Formula	Symmetry	System	Functional	Remark	Result
Al1 Au1 Cu1 In1 Te4	I4̄	-1.6% biaxial strain in the (110) plane	optPBE-vdW	-	ΔE vs. the undeformed cell 3.972 meV/atom; mean in-plane stress σ∥ (positive = tensile) -1.244 GPa
F6 H1 Pd1	C2/m	+0.75% biaxial strain in the (001) plane	rev-vdW-DF2	-	ΔE vs. the undeformed cell -0.381 meV/atom; mean in-plane stress σ∥ (positive = tensile) 0.275 GPa
Hg3 Se4 Te2 Zn3	P3m1	-4.5% uniaxial strain along [0001]	MACE-MPA-0+D3(BJ) (machine-learned potential)	-	ΔE vs. the undeformed cell 10.99 meV/atom; uniaxial stress (+ tensile, − compressive) -2.684 GPa
C₆H₁₈N₈O₆S₂	P1̄	-1.2% biaxial strain in the (001) plane	rVV10	-	ΔE vs. the undeformed cell 0.296 meV/atom; mean in-plane stress σ∥ (positive = tensile) -0.494 GPa
Ta5VCo10	Immm	+3% biaxial strain in the (001) plane	PET-OMat-S (machine-learned potential)	-	ΔE vs. the undeformed cell 20.73 meV/atom; mean in-plane stress σ∥ (positive = tensile) 8.135 GPa
hexaindium heptasulfide (In₆S₇)	P2₁/m	-1.5% biaxial strain in the (001) plane	PBEsol	-	ΔE vs. the undeformed cell 2.895 meV/atom; mean in-plane stress σ∥ (positive = tensile) -1.373 GPa
Ba1 Pb3	R3̄m	+2.25% uniaxial strain along [0001], other dimensions held	PBEsol	doubtful	ΔE vs. the undeformed cell 3.473 meV/atom
Al3 As1 Ga2 Sb4	Cm	-2% uniaxial strain along [010]	PET-OMat-S (machine-learned potential)	-	ΔE vs. the undeformed cell 2.876 meV/atom; uniaxial stress (+ tensile, − compressive) -1.594 GPa
Ca3Mg	Cmcm	-0.75% uniaxial strain along [001]	MEAM (force field)	-	ΔE vs. the undeformed cell 0.211 meV/atom; uniaxial stress (+ tensile, − compressive) -0.245 GPa
V5Ge3	P63/mcm	+2% uniaxial strain along [1-100], other dimensions held	PET-OMat-S (machine-learned potential)	-	ΔE vs. the undeformed cell 4.191 meV/atom; uniaxial stress (+ tensile, − compressive) 4.641 GPa
Sn2Ta2O7	C2/m	+2% biaxial strain in the (001) plane	PET-OMat-S (machine-learned potential)	-	ΔE vs. the undeformed cell 4.577 meV/atom; mean in-plane stress σ∥ (positive = tensile) 2.481 GPa
F5 O1 V2	C2	-2.4% biaxial strain in the (001) plane	SevenNet-l3i5 (machine-learned potential)	-	ΔE vs. the undeformed cell 1.397 meV/atom; mean in-plane stress σ∥ (positive = tensile) -0.693 GPa